calcite-type zinc carbonate, under biaxial strain of +2.25% in the (0001) plane by DFT-PBE -> effective mass of electrons 0.65 m0
antimony telluride (Sb2Te3) (space group Pnma) by DFT (LDA) -> effective mass of electrons 0.20 m0
F6KMg2Rb (space group P4/mmm) by DFT-PBEsol -> effective mass of electrons 0.48 m0
ordered Ga0.75Al0.25N (space group Amm2), uniaxially strained by +2% along [010] by DFT-r2SCAN -> effective mass of electrons 0.20 m0
ordered Sc0.25In0.75N (space group Cm), under biaxial strain of +2.4% in the (001) plane by DFT-r2SCAN -> effective mass of electrons 0.14 m0
GeO8Zr3 (space group Amm2) by rev-vdW-DF2+U -> effective mass of electrons 0.76 m0
AlBaLaO6Ti (space group F-43m), constrained to the LaPbAlTiO6 lattice by DFT-r2SCAN (remark: doubtful) -> effective mass of electrons 1.57 m0
Al2BiLaO6 (space group Imm2) by DFT-PBEsol -> effective mass of electrons 0.32 m0
W3MoS4Se4 (space group P3m1), -3% biaxial strain in the (0001) plane, other dimensions held by GFN1-xTB (tight binding) -> effective mass of electrons 0.79 m0
GaInO3 (space group R32), under biaxial strain of +1% in the (0001) plane by DFT (LDA) -> effective mass of electrons 0.18 m0
KLiH2O2 (space group C2) by PBEsol+D3(BJ) (remark: doubtful: it relaxed to a cell whose proportions differ from the given one's by over 8%) -> effective mass of electrons 0.55 m0
As2Mg2Sr (space group P-3m1) by SCAN -> effective mass of electrons 0.38 m0